First-principles data

When Cd6GeTe8 (space group P-42m) is calculated with r2SCAN+rVV10, the net magnetization is 0.00 μB per atom.
When AcBa2F5S (space group P4/nmm) is calculated with SCAN, the net magnetization is 0.00 μB per atom.
When BiK2SbTe4 (space group R-3m) is calculated with r²SCAN, the net magnetization is 0.00 μB per atom.
We ran r²SCAN on Al4N2O3 (space group Cc) and found that its net magnetization is 0.00 μB per atom.
We ran r²SCAN on the zinc thorium nitride ZnTh2N2 (space group I4/mmm) and found that its net magnetization is 0.00 μB per atom.
When the Cu-Ni-Al compound Cu2NiAl (space group F-43m) is calculated with r²SCAN, the net magnetization is 0.00 μB per atom.
We ran r²SCAN on YGeTe3 (space group P-31c) and found that its net magnetization is 0.00 μB per atom.
When AgCa3GdO16Pd11 (space group Cm) is calculated with r²SCAN (remark: the magnetic order is undecided), the net magnetization is 0.22 μB per atom.
We ran r²SCAN on AlBaO6SrTa (space group P4/nmm) and found that its net magnetization is 0.00 μB per atom.
We ran r²SCAN on Heusler AlCu2Sc and found that its net magnetization is 0.00 μB per atom.
We ran r²SCAN on Li2PdAu (space group Fm-3m) and found that its net magnetization is 0.00 μB per atom.
We ran r²SCAN on AsSc2Si (space group Cmcm) and found that its net magnetization is 0.00 μB per atom.
We ran r2SCAN+rVV10 on MoRbS3SeTa (space group Pmm2) and found that its net magnetization is 0.00 μB per atom.
When the niobium rhodium phosphide NbRh5P (space group P4/mmm) is calculated with r²SCAN, the net magnetization is 0.00 μB per atom.
We ran r²SCAN on Pt3Tl2Ga (space group P6/mmm) and found that its net magnetization is 0.00 μB per atom.
When InNbO48Si15Ti7 (space group P1) is calculated with r2SCANh, the net magnetization is 0.00 μB per atom.
We ran r2SCAN+rVV10 on the silver tungsten telluride Ag2WTe4 (space group I-42m) and found that its net magnetization is 0.00 μB per atom.
When CoFeSi4Tc2Th2 (space group Ibam) is calculated with r²SCAN, the net magnetization is 0.00 μB per atom.
We ran r²SCAN on M'-type DyO4Ta (remark: 4f moments left out) and found that its net magnetization is 0.00 μB per atom.
When Cu6TiSi2S9 (space group Imm2) is calculated with r²SCAN, the net magnetization is 0.00 μB per atom.
We ran r²SCAN on ordered MoGa0.5Al0.5Ge (space group C2) and found that its net magnetization is 0.00 μB per atom.
We ran r²SCAN on ZrGe2 (space group P6222) and found that its net magnetization is 0.00 μB per atom.
When LiMg2InO4 (space group I-4m2) is calculated with r2SCAN+rVV10, the net magnetization is 0.00 μB per atom.
When LiSc3Zn4 (space group Im-3m) is calculated with r²SCAN, the net magnetization is 0.00 μB per atom.
We ran r²SCAN on LaPrF6 (space group P321) (remark: 4f moments left out) and found that its net magnetization is 0.00 μB per atom.
When Fe5H30Mg6Mn3V (space group P1) is calculated with r²SCAN, the net magnetization is 0.00 μB per atom.
We ran r2SCAN+rVV10 on PbBi2(TeO6)(SeO4)2 (space group P-31c) and found that its net magnetization is 0.00 μB per atom.
When Sc2Hf8Sn2N9 (space group P4/mmm) is calculated with r²SCAN (remark: the magnetic order is undecided), the net magnetization is 0.03 μB per atom.
We ran r²SCAN on Ba10As2Se7 (space group P21/c) and found that its net magnetization is 0.00 μB per atom.
When the lutetium magnesium hafnium nitride Lu5MgHf2N8 (space group C2/m) is calculated with OFR2, the net magnetization is 0.00 μB per atom.
When HfSiTe (space group P4/nmm) is calculated with vdW-DF-cx, the net magnetization is 0.00 μB per atom.
When orthorhombic CsH3Mg is calculated with r2SCAN+rVV10, the net magnetization is 0.00 μB per atom.